Computed values

Q: What does LDA give for P substituting for Te in TaTe2 (space group P63/mmc) (1 in 16) (remark: doubtful: the cells may differ in a second way, such as a distortion that only some of them made, so their differences needn't come from the stated change)?
A: The density of states within about 0.4 eV of the Fermi level is 0.624 states/eV per atom.

Task: estimate the GGA-PBE result for a neutral N interstitial in RhAl2 (space group P4/mmm) (24-atom cell).
Answer: density of states within about 0.4 eV of the Fermi level 0.312 states/eV per atom

Task: estimate the GGA-PBEsol result for substitutional silver on the zinc site (Ag_Zn) (site 1 of 2) in ordered Mg0.5Zn0.5Te (space group R3m) (substitution level 1/8).
Answer: substitution energy 1.30 eV

Q: What does PW91 give for the (110) surface plane of PbSnTe2 (lead tin telluride) (space group P4/mmm) (19.4 Å thick)?
A: The electron affinity is 3.73 eV.